Computed values

Crystal	System	Theory	Remark	Isotropic ²⁷Al hyperfine coupling a [MHz]	Axial ²⁷Al hyperfine coupling b (A∥ = a + 2b) [MHz]
theta-Al<sub>2</sub>O<sub>3</sub>	Mg dopant on an Al site adjacent to a F dopant on an O site (MgAl–FO), charge -1, spin 1/2, on the O site with 3 Al at a mean 1.83 Å and the Al site with 6 O at a mean 1.93 Å, about C1 symmetry, nucleus: Al with 3 O at 1.77 to 1.80 Å and 1 F at 1.89 Å, with the most spin	DD-PBE0 on HSE06 geometries	this charge is never the stable one; the isotropic part lacks core polarization	615	27.6
w-AlN	Zr dopant on an Al site adjacent to an Y dopant on an Al site (ZrAl–YAl), charge -1, spin 1, about Cs symmetry, nucleus: Al with 4 N at 1.86 to 1.89 Å, 2.91 Å from the atom with the most spin, mean of 2 alike	r²SCAN on HSE06 geometries	sensitive to the k-mesh; the isotropic part lacks core polarization	2.55	0.93